Simulation summary

orthorhombic C2H3N (Cmc21, no. 36) (at p = 3 GPa) was studied in r²SCAN+D3(BJ), where its average volume per atom equals 8.1 Å³/atom.